Within HSE06 hybrid DFT, a (1 1 0)-oriented Rh$_{5}$CuAl$_{4}$ surface (P4/mmm) (6.3 Å thick film) is found to have a D(E) averaged from about 0.2 eV below to about 0.2 eV above E$_{F}$ of 0.397 states/eV per atom. Within DFT-LDA, the (110) surface of Y4ScCu5 (P4/mmm) (4.8 Å film) (remark: doubtful) is found to have a D(E) averaged from about 0.2 eV below to about 0.2 eV above E$_{F}$ of 1.084 states/eV per atom. A (11-20) film of Ta2VC2 (about 9 Å thick (on the ordered crystal's own axes), with Ti for the outermost Ta) was studied in DFT (PBEsol), where its D(E) averaged from about 0.2 eV below to about 0.2 eV above E$_{F}$ equals 0.478 states/eV per atom. Within HSE06 hybrid DFT, IrAu$_{2}$Zn$_{5}$ (I4/mmm) is found to have a D(E) averaged from about 0.2 eV below to about 0.2 eV above E$_{F}$ of 0.213 states/eV per atom. A film, in (11$\bar{2}$0) orientation, of RuCu (thickness t ≈ 8 Å) was studied in DFT (PBEsol), where its D(E) averaged from about 0.2 eV below to about 0.2 eV above E$_{F}$ equals 1.312 states/eV per atom. Within DFT-LDA, a (1 0 0)-oriented SrCrNiP$_{2}$ surface (I$\bar{4}$m2) (7.6 Å thick film) (remark: doubtful) is found to have a D(E) averaged from about 0.2 eV below to about 0.2 eV above E$_{F}$ of 0.770 states/eV per atom. A film, in (100) orientation, of CeCoGe$_{3}$ (thickness t ≈ 11 Å) was studied in DFT (PBEsol), where its D(E) averaged from about 0.2 eV below to about 0.2 eV above E$_{F}$ equals 1.523 states/eV per atom. A film, in (110) orientation, of Ti$_{2}$NbCo (~8 Å thick, indexed on the ordered crystal's axes, outermost Co replaced by Fe) was studied in DFT (PBEsol), where its D(E) averaged from about 0.2 eV below to about 0.2 eV above E$_{F}$ equals 0.967 states/eV per atom. Within PBEsol+SOC, a (10$\bar{1}$0)-oriented V$_{4}$Au$_{2}$CN surface (P$\bar{3}$m1) (5.0 Å thick film) is found to have a D(E) averaged from about 0.2 eV below to about 0.2 eV above E$_{F}$ of 0.862 states/eV per atom, a max. atomic spin moment m$_{s}$ of 1.542 μB and a magnitude of the largest atomic orbital magnetic moment of 0.025 μB. a (0 1 0)-oriented Zr$_{3}$MoC$_{2}$N$_{2}$ surface (Cm) (6.4 Å thick film) was studied in r2SCAN meta-GGA, where its D(E) averaged from about 0.2 eV below to about 0.2 eV above E$_{F}$ equals 0.391 states/eV per atom. A 2D form of AuBi$_{2}$F$_{12}$ (P$\bar{1}$) (1L nanosheet) was studied in rVV10, where its D(E) averaged from about 0.2 eV below to about 0.2 eV above E$_{F}$ equals 0.316 states/eV per atom. The (101) surface of LaCu2P2 (I4/mmm) (11.0 Å film) was studied in r2SCAN meta-GGA, where its D(E) averaged from about 0.2 eV below to about 0.2 eV above E$_{F}$ equals 0.317 states/eV per atom. A (110) film of ZrAu2 (about 10 Å thick, with Cd for the outermost Au) was studied in vdW-DF-cx, where its D(E) averaged from about 0.2 eV below to about 0.2 eV above E$_{F}$ equals 0.867 states/eV per atom. a (1 0 0)-oriented Y$_{5}$SiSe$_{4}$ surface (I4/m) (4.5 Å thick film) was studied in r2SCAN meta-GGA, where its D(E) averaged from about 0.2 eV below to about 0.2 eV above E$_{F}$ equals 0.450 states/eV per atom. a (0 0 1)-oriented TaV$_{2}$Si$_{6}$ surface (C222) (6.4 Å thick film) was studied in HSE06 hybrid DFT, where its D(E) averaged from about 0.2 eV below to about 0.2 eV above E$_{F}$ equals 0.516 states/eV per atom. Within r2SCAN+rVV10, the (001) surface of FeCo3Ge (Cmcm) (5.9 Å film) is found to have a D(E) averaged from about 0.2 eV below to about 0.2 eV above E$_{F}$ of 0.606 states/eV per atom, a spin polarization ratio near the Fermi energy of -41.35 % and a max. atomic spin moment m$_{s}$ of 3.180 μB.